At the r2SCAN level, Pmc21 MgZnO2 doped with 1.3×10^21 cm^-3 W on Mg sites (6.25% substitution) (ordered alloy, periodic array of neutral dopants, at the undoped r2SCAN lattice, lowest competing form, site symmetry m) (remark: not checked against measurements) shows an energy relative to the preferred form with site symmetry m of 0.11 eV, a mean radius R_1 of the first coordination shell of W of 2.023 Å, a distance from W to its closest neighboring atom of 1.941 Å, a maximum W–ligand bond length of 2.268 Å, a shift of W away from its nominal lattice site of 0.38 Å and a magnetic moment per impurity atom of 2.82 μ_B.